HSE06 predicts that a neutral Y-on-Fe antisite (site 1 of 2) in YFe6Ga6 [Immm] (26-atom cell) has a density of states N(E) averaged over approximately E_F ± 0.4 eV of 0.373 states/eV per atom, a spin polarisation near the Fermi level of -23.31 %, a net magnetic moment of the simulation cell (spin only) of 26.45 Bohr magnetons and a maximum spin magnetic moment on a single atom of 2.969 Bohr magnetons.